Calculated properties

According to PET-OMat-S (machine-learned potential), Sc5InY2N8 in Pm, no. 6 has a volume of 12.5 Å³/atom.